Computed values

* SnMo6S8 Chevrel phase, relaxed using the r2SCAN functional: LAK average Fermi velocity 1.71 ×10⁵ m/s
* Ta3Ni2Si (space group Fd-3m), r2SCAN structure: HSE average Fermi velocity 1.64 ×10⁵ m/s
* orthorhombic Lu3Ir (space group Pnma), r2SCAN-relaxed structure, c < a < b: HSE average Fermi velocity 3.45 ×10⁵ m/s
* orthorhombic NbPtGe (space group Pnma), r2SCAN-relaxed structure, b < a < c: LAK average Fermi velocity 3.19 ×10⁵ m/s
* orthorhombic Ca3Rh8B6 (space group Fmmm), crystal structure from r²SCAN, cell edges a, b, c in order of increasing length: r²SCAN average Fermi velocity 4.90 ×10⁵ m/s
* L12 NbRu3 (space group Pm-3m), r2SCAN structure: HSE average Fermi velocity 7.48 ×10⁵ m/s
* orthorhombic Hf3Ni4Ge4 (space group Immm), crystal structure from r²SCAN, cell edges a, b, c in order of increasing length: r²SCAN average Fermi velocity 3.71 ×10⁵ m/s
* orthorhombic lanthanum ditelluride (space group Pma2), r2SCAN-relaxed structure, b < a < c: GGA-PBEsol (remark: without dispersion, so weakly bound layers or chains may lie too far apart) average Fermi velocity 5.25 ×10⁵ m/s
* MoSi2-type Hf2Cu (space group I4/mmm), r2SCAN structure: r2SCAN + spin-orbit coupling average Fermi velocity 4.45 ×10⁵ m/s
* rhombohedral Rb4Au7Sn2 (space group R-3m), relaxed using the r2SCAN functional: r2SCAN + spin-orbit coupling average Fermi velocity 5.30 ×10⁵ m/s
* rock-salt YSb (space group Fm-3m), r2SCAN structure: r²SCAN (remark: without dispersion, so weakly bound layers or chains may lie too far apart) average Fermi velocity 7.05 ×10⁵ m/s
* cubic Li2AuGe (space group F-43m), relaxed using the r2SCAN functional: GGA-PBEsol average Fermi velocity 10.1 ×10⁵ m/s
* hexagonal Lu3NiGa5 (space group P-62m), relaxed using the r2SCAN functional: r²SCAN average Fermi velocity 5.29 ×10⁵ m/s
* hexagonal Sc5Ge3 (space group P6_3/mcm), relaxed using the r2SCAN functional: HSE average Fermi velocity 2.61 ×10⁵ m/s
* hexagonal HfRhSn (space group P-62c), relaxed using the r2SCAN functional: r2SCAN + spin-orbit coupling average Fermi velocity 2.73 ×10⁵ m/s
* TiNiSi-type LaPtSn (space group Pnma), r2SCAN structure, axes b < a < c: LAK average Fermi velocity 3.99 ×10⁵ m/s
* B2 ScAg (space group Pm-3m), relaxed using the r2SCAN functional: GGA-PBEsol average Fermi velocity 5.16 ×10⁵ m/s
* cubic Pd3In (space group Pm-3m), relaxed using the r2SCAN functional: GGA-PBEsol average Fermi velocity 5.30 ×10⁵ m/s
* hexagonal KAg2 (space group P6_3/mmc), relaxed using the r2SCAN functional: r2SCAN + spin-orbit coupling average Fermi velocity 8.88 ×10⁵ m/s
* tetragonal RbCu4S3 (space group P4/mmm), relaxed using the r2SCAN functional: r2SCAN + spin-orbit coupling average Fermi velocity 2.69 ×10⁵ m/s
* hexagonal Nb3AsTe3 (space group P6_3/m), relaxed using the r2SCAN functional: LAK average Fermi velocity 2.84 ×10⁵ m/s
* LaAg2Si2 (space group I4/mmm), r2SCAN structure: r2SCAN + spin-orbit coupling average Fermi velocity 7.81 ×10⁵ m/s
* cubic Li2PtGa (space group F-43m), relaxed using the r2SCAN functional: LAK average Fermi velocity 10.3 ×10⁵ m/s
* hexagonal Zr5Sb3As (space group P6_3/mcm), relaxed using the r2SCAN functional: GGA-PBEsol average Fermi velocity 3.62 ×10⁵ m/s